First-principles data

[rev-vdW-DF2] clean hexagonal La2O3(0001), ordered monolayer of the amine C4H11N (R-NH2 → RNH2*, R = butyl), 2.99 molecules per nm², 2 per cell: gauche defect count of the molecular tails = 0 per cell, avg. no. of bonds to substrate = 1 per molecule, average N–La bond length (molecule–surface) = 2.73 Å
[rev-vdW-DF2] bare Ti(0001), ordered monolayer of the amine C18H39N (R-NH2 → RNH2*, R = octadecyl), 5.39 molecules per nm², 2 per cell (remark: r2SCAN+rVV10's magnetism here may be an artefact; without spin, though the layer may be magnetic): gauche defect count of the molecular tails = 0 per cell, avg. no. of bonds to substrate = 1 per molecule, average N–Ti bond length (molecule–surface) = 2.25 Å